DFT results

When Ge1 Mn3 in Pm-3m is calculated with PET-OMat-S (machine-learned potential), the energy per atom referenced to the P63/mmc structure is -39.07 meV atom⁻¹.
We ran DFT (r2SCAN) on Al2 Nb1 Ru1 in I-4m2 and found that its volume per atom is 15.2 A^3/atom.
When orthorhombic perovskite strontium hafnate in Pnma is calculated with MACE-MPA-0 (machine-learned potential), the volume per atom is 13.9 A^3/atom.
We ran r2SCAN+rVV10 on Fe6 Pb2 Si3 Sn1 in P3m1 (lattice parameters set to Fe6SnGe2Si3 values) and found that its calculated electronic band gap is 0.00 eV.
When Cd3ZnS4 in P3m1 (+2.4% biaxial strain in the (0001) plane, other dimensions held) is calculated with DFT (LDA), the calculated electronic band gap is 1.05 eV.
When gallium phosphide in Pa-3 is calculated with GFN1-xTB (tight binding), the lowest q = 0 optical phonon frequency ν_opt (minus sign if imaginary) is 70.38 1/cm.
We ran DFT (PBE) on B8 Ni6 Zr7 in P6/m and found that its magnetization M is 0.00 Bohr magnetons per atom.
We ran DFT (r2SCAN) on In1 N2 Sc1 in P4/mmm (uniaxial strain ∥ [001]: +2%) and found that its calculated minimum direct band gap is 1.270 eV.